DFT results

We ran BEEF-vdW on a Ga_In (q = 0) center (site 2 of 2) in InGaSb2 [R3m] (32-atom cell, from the pure elements) (remark: doubtful: it includes the strain energy of another functional's geometry) and found that its energy of formation is -0.36 eV.

We ran DFT-PBEsol on Sc4AsP2Se [P4/mmm] and found that its formation energy from the elements is -1.60 eV/atom.

We ran hybrid DFT (HSE06) on Ba2Sr2SeTe3 [Cmmm] and found that its atomic volume is 38.9 Å³/atom.

We ran vdW-DF3-opt1 on a neutral Ga vacancy (site 5 of 5) in InGa5As5Sb [Pm] (24-atom cell, from the pure elements) (remark: doubtful: it includes the strain energy of another functional's geometry) and found that its energy of formation is 1.91 eV.

When B2 CoGa [Pm-3m] is calculated with HISS, the density of states within about 0.4 eV of the Fermi energy is 0.289 states/eV per atom.

When TaNbFe2Co2Ga2 [P-4m2] is calculated with DFT-PBEsol, the atomic volume is 12.6 Å³/atom.

When a P_O center (3-fold site) in Sr2InSbO6 [C2/m] (1 in 18) is calculated with hybrid DFT (HSE06) (remark: doubtful: it includes the strain energy of another functional's geometry), the ΔE_sub is 6.44 eV.

We ran DFT-PBEsol on a V_P (q = 0) center (site 3 of 3) in InGa6P7 [R3] (28-atom cell, from the pure elements) and found that its energy of formation is 3.09 eV.

When Be substituting for Ga in hexagonal GaTe [P63/mmc] (1 in 16) is calculated with r²SCAN+D3(BJ), the ΔE_sub is 0.78 eV.

When a La_Y center in YRu2CP [C2/c] (1 in 6) is calculated with SevenNet-0 (machine-learned potential), the ΔE_sub is 0.22 eV.

We ran vdW-DF2 on a V_As (q = 0) center (site 4 of 5) in Ga5AlPAs5 [Cm] (36-atom cell, from the pure elements) (remark: doubtful: it includes the strain energy of another functional's geometry) and found that its energy of formation is 1.90 eV.

We ran r²SCAN+rVV10 on a neutral Sb vacancy (next to 4 Ga) in InGa4AlSb6 [P2] (24-atom cell) (remark: doubtful) and found that its M_tot per cell is 0.251 μ_B and its maximum site-projected spin moment is 0.021 μ_B.

When a substitutional vanadium impurity at the Cu site in 2H-YCuO2 (1 in 8) is calculated with DD-RSH-CAM, the computed E_gap (HOMO-LUMO) is 1.911 eV, the M_tot per cell is 2 μ_B and the maximum site-projected spin moment is 1.633 μ_B.

When HfTiGe2O8 [Cm] is calculated with hybrid DFT (HSE06), the a-axis length is 10.47 Å, the length of lattice vector b is 3.764 Å and the c lattice constant is 7.513 Å.

We ran r²SCAN+rVV10 on Co2ZnSi (1 1 0) [P4/mmm] (7.6 Å film) and found that its surface formation energy is 2.37 J/m^2.

When Sn substituting for Pt in L11 PtCu [R-3m] (1 in 16) is calculated with hybrid DFT (HSE06), the density of states within about 0.4 eV of the Fermi energy is 0.353 states/eV per atom.